Cu2GdSi2 [I4/mmm, tetragonal] by r²SCAN+rVV10 -> calculated density 7.24 g cm⁻³, energy relative to the most stable decomposition products -106 meV per atom, cohesive energy 5.07 eV/atom, electronic DOS g(EF) 0.23 per eV per atom
LiLu5Ti2O12 [P-1] by r²SCANh -> cell volume per atom 11.4 Å³/atom